The Ga vacancy complexed with antisite Zn on the Ga sublattice (Vac_Ga–Zn_Ga) in IGZO (InGaZnO4) (P2/m, #10) (chemically ordered alloy) was studied in r2SCAN (remark: Zn_Ga–v_Ga(-4) may not be converged; v_Ga can rearrange into a lower defect), where its binding energy (positive if they attract) (Zn_Ga(-1) + v_Ga(-3) → Zn_Ga–v_Ga(-4)) equals -1.20 eV.
Within HSE06, a Mg dopant on a Ga site complexed with a Ca dopant on a Ga site (Mg_Ga–Ca_Ga) in gallium(III) nitride (GaN) is found to have a binding energy (positive if they attract) (Fermi level at mid-gap) of -0.52 eV, a binding energy (positive if they attract) (Fermi level at the conduction band's bottom) of -0.52 eV and a binding energy (positive if they attract) (between neutral defects) of 0.52 eV.
An O dopant on a S site complexed with a C dopant on a S site (O_S–C_S) in 2H-molybdenum(IV) sulfide was studied in HSE06 (remark: C_S–O_S(0) has its parts in two layers), where its binding energy (positive if they attract) (C_S(0) + O_S(0) → C_S–O_S(0)) equals 0.00 eV.
Within PBE0, a P dopant on a Si site complexed with a La dopant on a Hf site (P_Si–La_Hf) in hafnium orthosilicate (HfSiO4) (I41/amd, #141) is found to have a binding energy (positive if they attract) (La_Hf(0) + P_Si(+1) → La_Hf–P_Si(+1)) of 0.04 eV, a binding energy (positive if they attract) (La_Hf(-1) + P_Si(+1) → La_Hf–P_Si(0)) of 0.52 eV and a binding energy (positive if they attract) (La_Hf(-1) + P_Si(-1) → La_Hf–P_Si(-2)) of 0.12 eV.
Within PBE0, Be on B's site next to Si on B's site in BN (F-43m) is found to have a binding energy (positive if they attract) (Be_B(-1) + Si_B(+1) → Be_B–Si_B(0)) of 0.87 eV.
A F dopant on an O site complexed with a F dopant on an O site (F_O–F_O) in rutile stannic oxide was studied in r2SCAN, where its binding energy (positive if they attract) (F_O(+1) + F_O(+1) → F_O–F_O(+2)) equals -0.24 eV.
Within r2SCAN, H at an interstitial site complexed with a N dopant on an O site (H_i–N_O) in monoclinic hafnium dioxide (P21/c, #14) is found to have a binding energy (positive if they attract) (N_O(+1) + H_i(+1) → N_O–H_i(+2)) of 0.77 eV, a binding energy (positive if they attract) (N_O(-1) + H_i(+1) → N_O–H_i(0)) of 0.94 eV and a binding energy (positive if they attract) (N_O(-1) + H_i(-1) → N_O–H_i(-2)) of -0.11 eV.
The Ga vacancy complexed with an In dopant on a Ga site (Vac_Ga–In_Ga) in monoclinic gallia was studied in HSE06 (remark: In_Ga–v_Ga(+1) can rearrange into a lower defect; In_Ga–v_Ga can rearrange into a lower defect; the host may rearrange around In_Ga–v_Ga(+1); v_Ga(+1) can rearrange into a lower defect; the host may rearrange around v_Ga(+1); v_Ga can rearrange into a lower defect), where its binding energy (positive if they attract) (In_Ga(0) + v_Ga(+1) → In_Ga–v_Ga(+1)) equals -0.93 eV.
A Ga dopant on an Al site complexed with a Ca dopant on an Al site (Ga_Al–Ca_Al) in α-aluminium oxide was studied in PBE0, where its binding energy (positive if they attract) (Ca_Al(+2) + Ga_Al(0) → Ca_Al–Ga_Al(+2)) equals 0.12 eV, its binding energy (positive if they attract) (Ca_Al(+1) + Ga_Al(0) → Ca_Al–Ga_Al(+1)) equals 0.05 eV, its binding energy (positive if they attract) (Ca_Al(0) + Ga_Al(0) → Ca_Al–Ga_Al(0)) equals 0.07 eV and its binding energy (positive if they attract) (Ca_Al(-1) + Ga_Al(0) → Ca_Al–Ga_Al(-1)) equals 0.02 eV.
Within r2SCAN, the Si vacancy complexed with a vanadium dopant on a Si site in 4H-silicon carbide (P63mc, #186) (remark: V_Si–v_Si(+1) can rearrange into a lower defect; V_Si–v_Si can rearrange into a lower defect; v_Si can rearrange into a lower defect) is found to have a binding energy (positive if they attract) (V_Si(+1) + v_Si(0) → V_Si–v_Si(+1)) of 0.03 eV.
Within r2SCAN, Cu at an interstitial site complexed with a Mg dopant on a Si site (Cu_i–Mg_Si) in quartz (silicon dioxide) (P3221, #154) (remark: the host may rearrange around Mg_Si–Cu_i(-3); Mg_Si–Cu_i(-3) may not be converged; Mg_Si–Cu_i can rearrange into a lower defect; the host may rearrange around Cu_i(-1)) is found to have a binding energy (positive if they attract) (Mg_Si(-2) + Cu_i(-1) → Mg_Si–Cu_i(-3)) of -0.41 eV.
Within PBE0, a Si dopant on a Hf site complexed with a La dopant on a Hf site (Si_Hf–La_Hf) in ordered Hf0.5Zr0.5O2 (Pc, #7) (chemically ordered alloy) is found to have a binding energy (positive if they attract) (La_Hf(-1) + Si_Hf(+1) → La_Hf–Si_Hf(0)) of 0.71 eV.